- MnTi4S8 (P-3m1): r2SCAN+rVV10 mean Bader basin volume (Mn) 10.4 Å³, mean Bader basin volume (Ti) 9.0 Å³, mean Bader basin volume (S) 24.0 Å³
- Rb$_{6}$HgO$_{4}$ (rubidium mercury oxide) (P6$_{3}$mc): r2SCAN mean Bader basin volume (Rb) 25.4 Å³, mean Bader basin volume (Hg) 20.9 Å³, mean Bader basin volume (O) 18.9 Å³
- Y-Ni-Au-Al compound Y$_{2}$NiAuAl$_{4}$ (Amm2): r2SCAN mean Bader basin volume (Y) 16.0 Å³, mean Bader basin volume (Ni) 25.7 Å³, mean Bader basin volume (Au) 34.5 Å³, mean Bader basin volume (Al) 14.2 Å³
- LaCrRuP2 (I-4m2, no. 119): r2SCAN mean Bader basin volume (La) 21.6 Å³, mean Bader basin volume (Cr) 10.8 Å³, mean Bader basin volume (Ru) 17.3 Å³, mean Bader basin volume (P) 19.5 Å³